{"compound": "AlAs3B2InP", "space_group": "Cm", "method": "TASK", "electron effective mass m* [mₑ]": 0.15}
{"compound": "AgN2Pd", "space_group": "R-3m", "method": "DFT-LDA", "density of states within about 0.2 eV of the Fermi energy [states/eV per atom]": 0.890, "mean magnitude of the group velocity on the Fermi surface [10⁵ m/s]": 2.480}
{"compound": "AlAsO4", "space_group": "P3121", "method": "DD-r2SCANH", "calculated minimum direct band gap [eV]": 8.905}
{"compound": "TiTaAl2", "space_group": "Cmmm", "method": "DFT (PBEsol)", "remark": "without LO-TO splitting", "highest-frequency Γ mode without LO–TO splitting [cm⁻¹]": 337}
{"compound": "LaO6PbSb", "space_group": "P312", "system": "at 10 gigapascals", "method": "r2SCAN meta-GGA", "static dielectric constant ε_0": 17.2}
{"compound": "Al4AsP3", "space_group": "Pmm2", "method": "AK13", "remark": "doubtful", "directionally averaged hole effective mass (harmonic mean) [mₑ]": 0.476}
{"compound": "CSi5Y8", "space_group": "I-4", "system": "ε_biax = +1.2% in the (001) plane", "method": "HSEsol", "density of states within about 0.4 eV of the Fermi energy [states/eV per atom]": 0.270, "strain energy per atom [meV atom⁻¹]": 3.907, "average in-plane normal stress (+ tensile, − compressive) [GPa]": 2.239}
{"compound": "Hg2MgMn2Te5", "space_group": "Imm2", "method": "MACE-MPA-0 (machine-learned potential)", "remark": "not the ground state", "average volume per atom [Å3/atom]": 34.8}